First-principles data

compound; space group; functional; mean separation ⟨d⟩ between yttrium and its 8 closest neighbors [Å]
Y2ScRh3Ni3In3; Imm2, no. 44; r²SCAN; 2.859